At the HSE06@PBE level, a (11-20) slab of beta-Zr2N2S (film thickness 7.1 Å) shows an ionization potential (IP) of 6.22 eV.